First-principles data

At the r2SCAN+rVV10 level, the reaction H* + H* → H2(g) (recombinative desorption) at two top atoms that face each other across a trough (Al-H and Sb-H) on otherwise clean AlSb(110) (1.61 nm² cell) shows a H-H distance at the transition state (a bond that the reaction forms) of 1.31 Å, a Al-H distance at the transition state (a bond that the reaction breaks) of 1.74 Å, a Sb-H distance at the transition state (a bond that the reaction breaks) of 1.89 Å and a lower bound on the transition state's imaginary frequency of 1032 cm-1.